First-principles data

| formula | system | theory | remark | result |
|---|---|---|---|---|
| CH3NCH adsorbed on Hf/N-terminated HfN(100) | - | rev-vdW-DF2 | this method missed its lab check; the program warned about an electronic state | formation energy (gas-phase references: CH₄, NH₃, H₂) 1.65 eV |
| amorphous In-Ga oxide (In:Ga = 1:1) | Ga atom (bonded to 4 O; 3.47 Å from the defect) at an O vacancy (charge +2; the missing O was bonded to 2 In and 1 Ga; nearest metals In at 2.2 Å, In at 2.2 Å, Ga at 2.3 Å, Ga at 3.5 Å and Ga at 3.5 Å) | HSE06 on r2SCAN geometries | such values missed their lab check; a learned potential made the glass | C_Q(⁷¹Ga) 10.3 MHz |
| amorphous TiO₂ with 4.1 OH/nm² | reaction C5H7O2* + H* → Hacac at a full inhibitor layer of acetylacetone (enol) (bound by Hacac + OH* → C5H7O2* + H2O; 2.0 per nm²), 1.46 nm² supercell | transition-state theory on r2SCAN+rVV10 | this method missed its lab check on layers' densities and losses; one patch of a glass that a learned potential made | EA (Arrhenius) for volatile product desorption at 250 °C 1.44 eV; log10 of the prefactor of desorption of the gaseous product in s⁻¹ at 250 °C 18.1; common logarithm of k_des in s⁻¹ for the volatile product at 250 °C 4.2 |
| single Cu adatom at an A step (with a square microfacet) of fcc Co(111) | - | RPBE | - | distance to the nearest Co atom at the step's foot 2.47 Å; qB at the foot of the step -0.04 e; Hirshfeld spin moment, absolute value, at the step's foot 0.08 μB |
| m-zirconia | vacant oxygen site, charge +1, spin 1/2, on the O site with 3 Zr at a mean 2.09 Å, about C1 symmetry, nucleus: Zr with 6 O at 2.05 to 2.17 Å, 4.15 Å from the atom with the most spin | PBEsol on HSE06 geometries | hardly checked against measurements for such a metal; the orbital term is left out, and may be large; the isotropic part lacks core polarization | b(⁹¹Zr) (axial hf coupling, A∥ = a + 2b) -9.16 MHz |
| amorphous ternary oxide containing indium and gallium in a mole ratio of 2 to 1 | O atom (neighbours Ga at 1.94 Å (which has 5 O), In at 2.01 Å (5 O), In at 2.06 Å (4 O); 3.83 Å from the defect) at interstitial H (charge -1; as H on metal; nearest metals In at 1.9 Å, In at 1.9 Å, In at 2.8 Å, In at 3.0 Å and In at 3.3 Å) | HSE06 on r2SCAN geometries | such values missed their lab check; a learned potential made the glass; usually not the lowest form at this charge; includes a lasting rearrangement of the glass | C_Q(¹⁷O) 4.84 MHz; asymmetry parameter η of the electric field gradient tensor 0.62 |
| gaseous Si(tBu)Cl2 | name: (tert-butyl)dichlorosilicon | CCSD(T)//ωB97X-D3(BJ) | not checked against measurements | vertical ionisation energy (VIE) 8.09 eV; ionization energy (adiabatic) 7.03 eV; VEA 1.41 eV; vertical photodetachment energy of the anion 2.98 eV |
| pseudomorphic Ni on TiN(111) with a full monolayer of O on the next N sites | coverage of 1 monolayer | r2SCAN+rVV10 | an idealized termination | work function Φ 4.65 eV; nearest-neighbour distance between first-layer atoms and substrate O atoms 1.93 Å; Bader atomic charge averaged over the first layer 0.24 e; absolute Hirshfeld spin moment per atom of the top layer 1.13 μB; Ed − EF of the surface layer -1.45 eV |
| gas-phase reaction Ti(tBu)Cl3 → TiCl3 + tBu | - | PBE0-D3(BJ) | - | r(Ti-C), leaving ligand, reactant geometry 2.042 Å; Wiberg-Mayer bond order to the leaving group (total) 0.85; relaxed force constant (1/compliance constant) of the scissile bond 189 N/m; Bader charge of the leaving ligand in the reactant -0.24 e; vertical electronic dissociation energy (unrelaxed fragments) 231 kJ/mol |
| gas-phase dissociative ionization e⁻ + InEt3 → InEt2 + C2H5⁺ + 2 e⁻ | - | ωB97M-V//ωB97X-D3(BJ) | not checked against measurements | 0 K thermochemical threshold energy 10.46 eV |
| clean Cu(111) surface after uptake of 1.5 F atoms/nm² | removal of one surface atom as CuF(g), 0.66 nm² surface cell | RPBE//r2SCAN+rVV10 | not checked against measurements; an upper bound | energy required for removal at the least strongly held site found, any ligands being taken from the surface 3.02 eV |
| Si2H6 adsorbed on Si-terminated tetragonal MoSi2(112) precovered with 4.0 N(CH3)2 per nm² | 1.24 nm² cell | rev-vdW-DF2 | this method missed its lab check on clean surfaces | adsorption energy E_ads (negative = bound) -0.34 eV; adsorption energy difference from the bare surface (positive if weaker) 0.05 eV |